Simulation summary

According to r²SCAN+rVV10, BeAg₂Br₄ [I-42m] has a calculated density of 4.60 g/cc and an energy above the convex hull of competing phases of 42 meV atom⁻¹.
At the optB86b-vdW level, TaI3Br2 [P63/mmc] shows a calculated density of 4.65 g/cc and an energy above the convex hull of competing phases of 77 meV atom⁻¹.
At the r²SCAN+rVV10 level, SnFr₃Br₅ [Pnma] shows an E_f of -1.60 eV per atom.
At the r²SCAN+rVV10 level, chalcopyrite-type CuPN₂ shows a magnetization M of 0.00 μB per atom.
At the r2SCAN level, GdLi₂KN₂ [P-3m1] shows a rigidity modulus of 41.6 GPa and an E-modulus of 101 GPa.
According to HSE06, PdCs₂Br₄F₂ [I4/mmm] has a calculated direct band gap of 2.01 eV.
According to r2SCAN, Fe₂Ba₃O₈ [C2] (remark: the magnetic order is undecided) has a magnetization M of 0.00 μB per atom.
According to PBE, MnP-type ZrTe [Pnma] has a magnetization M of 0.00 μB per atom.
According to r2SCAN, LuTl₂CsF₆ [R3] has a calculated density of 6.57 g/cc, an energy above the convex hull of competing phases of 24 meV atom⁻¹ and an atomisation energy per atom of 4.54 eV per atom.
At the LAK level, Mg₁₀Ba₃Cs₄P₁₀ [I4/mmm] shows a magnetization M of 0.00 μB per atom.
At the r2SCAN level, claudetite (diarsenic trioxide) shows an electronic dielectric permittivity εel (r2SCAN meta-GGA) of 3.78.
According to r2SCAN, ReAl [Pm-3m] has a calculated density of 12.60 g/cc, an energy above the convex hull of competing phases of 351 meV atom⁻¹, an atomisation energy per atom of 5.57 eV per atom and a density of states at the Fermi level of 1.03 per eV per atom.
At the r²SCAN+rVV10 level, dolerophanite (copper(II) oxysulfate) shows an E_f of -1.12 eV per atom. Experimentally, Cu2O(SO4) (C2/m) has a formation enthalpy of -223.8 kcal/mol, or -1.213 eV/atom (single crystal, 298 K).
According to PBE, Fe₄MnSi₃ [Im-3m] has an average volume per atom of 10.7 A^3/atom.
At the r²SCAN+U level, V₂BiKO₆ [I4mm] shows a calculated density of 5.50 g/cc and an energy above the convex hull of competing phases of 37 meV atom⁻¹.
At the r²SCAN+U level, Co₂LaRaO₅ [C2/m] (remark: the magnetic order is undecided) shows a magnetization M of 0.11 μB per atom.